First-principles data

## (101) surface of α-cristobalite SiO2 with a single-silanol density of 4.9 nm⁻², Hf atom (in Cl3Hf; bonded to 3 Cl, and to 2 O of the surface) of the adsorbed product of the step O-H* + HfCl4 → O-HfCl3* + HCl, coverage 0.61 per nm²
PBEsol ΔSCF on r²SCAN+rVV10 geometries results
remark: its lab check passed, but had no case like this; its calibration, in a metal, may not carry over; the product may have lower forms; less sure for a transition metal in a compound
Hf 4f7/2 binding energy (referenced to the vacuum level of the adsorbate-free surface, calibrated to one measured line): 22.84 eV

## bare monoclinic HfO2(-111), Hf atom (in C9H17HfN2; bonded to 2 N and 5 C, and to 3 O of the surface) of the adsorbed product of the step HfCp(NMe2)3 → Hf(C5H5)(NMe2)2* + NMe2*, coverage 0.76 per nm²
HSE06 ΔSCF on r²SCAN+rVV10 geometries results
remark: its lab check passed, but had no case like this; its calibration, in a metal, may not carry over; the product may have lower forms; less sure for a transition metal in a compound
Hf 4f7/2 binding energy (referenced to the vacuum level of the adsorbate-free surface, calibrated to one measured line): 21.60 eV

## amorphous Si3N4 with 4.3 NH2 and 4.3 NH per nm², Hf atom (in HfI3; bonded to 3 I, and to 3 N of the surface) of reacted HfI4 (split into HfI3 (on N) and I (on Si)), coverage 0.86 per nm²
r²SCAN ΔSCF on r²SCAN+rVV10 geometries results
remark: its lab check passed, but had no case like this; one small patch, and a learned potential made the glass; the surface is metastable, as it has a lower form; its calibration, in a metal, may not carry over; other products may be lower; less sure for a transition metal in a compound
Hf 4f7/2 binding energy (referenced to the vacuum level of the adsorbate-free surface, calibrated to one measured line): 20.30 eV

## bare Si(111), with adatoms and rest atoms (2×2), Hf atom (in Cl3Hf; bonded to 3 Cl, and to 2 Si of the surface) of reacted HfCl4 (split into Cl3Hf (on Si) and Cl (on Si)), coverage 0.65 per nm²
r²SCAN ΔSCF on r²SCAN+rVV10 geometries results
remark: its lab check passed, but had no case like this; the real surface's full reconstruction is left out; its calibration, in a metal, may not carry over; other products may be lower; less sure, as electrons probably drifted into a level that the hole pulls down; less sure for a transition metal in a compound
Hf 4f7/2 binding energy (referenced to the vacuum level of the adsorbate-free surface, calibrated to one measured line): 20.94 eV

## adsorbate-free W(110), Hf atom (in C6H18HfN3; bonded to 3 N, and to 2 W of the surface) of the adsorbed product of the step Hf(NMe2)4 → Hf(NMe2)3* + NMe2*, coverage 0.88 per nm²
PBEsol ΔSCF on r²SCAN+rVV10 geometries results
remark: its lab check passed, but had no case like this; its calibration, in a metal, may not carry over; the product may have lower forms; less sure for a transition metal in a compound
Fermi-referenced Hf 4f7/2 XPS binding energy calibrated to a single measured peak: 14.71 eV

## AlN(0001), with OH on three in four of the top Al atoms and H2O on the rest, Hf atom (bonded to 4 Cl, and to 3 O of the surface) of intact adsorbed HfCl4, coverage 1.00 per nm²
PBEsol ΔSCF on r²SCAN+rVV10 geometries results
remark: its lab check passed, but had no case like this; the slab has an unscreened polarization field; the surface is metastable, as it has a lower form; the slab's own field lowers the top's lines by roughly 0.55 eV against the substrate's; its calibration, in a metal, may not carry over; at best metastable, as a reacted form is lower; a bond of the surface opens; less sure for a transition metal in a compound
Hf 4f7/2 binding energy (referenced to the vacuum level of the adsorbate-free surface, calibrated to one measured line): 21.43 eV